Simulation summary

crystal, space group, system, theory, remark, result
Sm3Er2Pt2Pb intermetallic, I-42m, H interstitial, DFT-r2SCAN, 4f moments left out, H–host binding energy for a single guest atom 1.17 eV; excess volume of the cell with one added H atom over the pristine cell -0.8 Å3; ΔM_tot of the cell on adding one H atom 0.00 μ_B
SrLaScIrSiO3, P4/nmm, (001) surface, DFT-r2SCAN, -, surface energy σ 0.93 J/m^2
AlSbO4, I4_1md, -, "r²SCAN+rVV10, averaged at 300 K", -, avg. mh* 1.46 mₑ
magnesium palladium selenide (Mg26PdSe27), I-4m2, -, HSEsol, -, formation energy per atom -1.33 eV atom⁻¹
Mg4B6O13, I-43m, -, DFT-HSE06, -, theoretical smallest direct gap 6.97 eV; crystal density 2.95 g/cm3; E_compound − E_competing phases 8 meV/atom
Ni4Zn3Pb intermetallic, P4/nmm, -, DFT-r2SCAN, -, volume per atom 14.1 Å³/atom
NbOsSi, Pnma, neutral Os vacancy, DFT-r2SCAN, -, total magnetic moment difference (cell with one vacancy minus perfect cell) 0.00 μ_B
RbNaLiTlF6, P2_1, -, DFT-r2SCAN, -, shear modulus 14 GPa; tensile modulus 37 GPa
titanium fluoride (Ti4F15), P2_1, -, r²SCAN+U+rVV10, -, formation energy per atom -3.57 eV atom⁻¹
ordered Sn0.25Ge0.75Te, R3m, (11-20) face, DFT-r2SCAN, -, surface energy σ 0.27 J/m^2
thulium titanium carbide (TmTi31C32), C2/m, -, DFT-r2SCAN, -, volume per atom 10.3 Å³/atom
Mg2In4SeS7, Cm, -, an optimally tuned hybrid with spin-orbit coupling, -, theoretical bandgap energy 2.11 eV
ZnSiTeO6, P42nm, -, DD-r²SCANH with spin-orbit coupling, -, excess of the smallest direct bandgap over the fundamental bandgap at the DD-r2SCANH level 0.00 eV
CdF2·H2O, P2_1, -, r²SCAN+rVV10, -, crystal density 4.50 g/cm3; energy of cohesion 3.54 eV atom⁻¹
BaCaGeO4, Pnma, -, DFT-r2SCAN, -, magnetization M 0.00 μB/atom
Cs2Sb2TeS3, P-1, -, r²SCAN+rVV10, -, K0 17 GPa